Simulation summary

Task: estimate the HSE06 result for HgCN2 (mercury(II) cyanamide) in P2_1/c, monoclinic.
Answer: computed Eg 3.2 eV

Q: What does r2SCAN give for ClF5Sn2 in I4mm, tetragonal (fixed Pb2ClF5 cell)?
A: The computed Eg is 3.5 eV.

Task: estimate the r2SCAN result for Ag2Se3Ti in Imm2, orthorhombic (fixed Ag2SnSe3 cell).
Answer: computed Eg 1.1 eV

Q: What does PBEsol give for Ag5ScF8 in C2/m?
A: The computed Eg is 0.7 eV.

Q: What does TM give for F3HLi4 in Pm-3m, cubic?
A: The computed Eg is 7.3 eV.

Task: estimate the r2SCAN-L result for Al3As2Sb in P3m1, trigonal.
Answer: computed Eg 1.1 eV

Q: What does HSE06 give for InSe (indium monoselenide) in Pnnm, orthorhombic (fixed InS cell)?
A: The computed Eg is 1.7 eV.
As measured, unstrained InSe (phase not stated) has a band gap of 1.2 eV.

Q: What does mTASK give for Ga2PSb in P-4m2?
A: The computed Eg is 1.1 eV.

Task: estimate the LDA result for InPO4 in F-43m.
Answer: computed Eg 3.4 eV
As measured, InPO4 (Cmcm) has a band gap of 3.8 eV.

Task: estimate the r2SCANh+SOC result for Cu2Sc2STe3 in C2 (+1.5% biaxial strain in the (100) plane, other dimensions held).
Answer: computed Eg 0.5 eV

Q: What does r2SCAN give for CaSe3 in Pc, monoclinic?
A: The computed Eg is 0.6 eV.

Task: estimate the HSE06 result for Ta2NbRu in P4/mmm (-2.25% biaxial strain in the (100) plane, other dimensions held).
Answer: computed Eg 0.0 eV

Task: estimate the GW (G₀W₀@r2SCAN) result for FH2K2Na in Cm, monoclinic.
Answer: computed Eg 6.2 eV

Task: estimate the HSE06 result for HfMo2N in P4/nmm.
Answer: computed Eg 0.0 eV

Task: estimate the HSE06 result for PtN2 in Pa-3 (+2.4% biaxial strain in the (001) plane).
Answer: computed Eg 1.8 eV

Q: What does HSE06 give for Y3AlN in Pm-3m (+0.8% biaxial strain in the (111) plane)?
A: The computed Eg is 0.0 eV.